DFT-PBEsol predicts that Sc2CSb in P63/mmc has a volume of 17.5 Å³ per atom.
DFT (LDA) gives Cs3F2I in P-3m1 a calculated band gap of 2.97 eV.
DFT-r2SCAN predicts that AgLaCoAl2 in P4/mmm has a calculated band gap of 0.00 eV.
DFT-r2SCAN predicts that HfZr3O2 in C2/m has a density of states within about 0.4 eV of the Fermi level of 0.419 states/eV per atom, a highest zone-centre vibration of the computed cell of 442.0 cm⁻¹ and an energy of mixing from Zr2O and Hf2O in the Pnnm structure of 1.377 meV/atom.
HISS gives TiIr5P in P4/mmm (using the TiPt5P cell parameters) a density of states within about 0.2 eV of the Fermi level of 0.312 states/eV per atom.
DFT-HSE06 gives Mo2AuC in R-3m (using the Nb2AuC cell parameters) a density of states within about 0.2 eV of the Fermi level of 0.541 states/eV per atom and a mean Fermi velocity of 4.588 10⁵ m/s.
DFT-PBEsol predicts that KNa2YCl6 in R3 (remark: doubtful) has a mean electron effective mass of 4.85 electron masses.
DFT-PBEsol predicts that A15 Mo3Pt in Pm-3n (remark: doubtful: the average over energy may be far from the value at the Fermi level itself, and can even change the other way) has a density of states within about 0.2 eV of the Fermi level of 1.025 states/eV per atom.
DFT-HSE06 gives MnPt5 in Cmmm a net magnetic moment of 0.99 μB per atom.
DFT-r2SCAN gives SrCaPd2O6 in Amm2 a calculated band gap of 0.96 eV.
DFT-PBEsol gives SrYAgSeTe2 in Cmcm (remark: doubtful) a mean electronic relative permittivity of 9.439 and a long-wavelength refractive index (mean over directions) of 3.072.
DFT-HSE06 gives YAuTe2 in R-3m (remark: without LO-TO splitting) a highest zone-center phonon frequency of 208 cm⁻¹.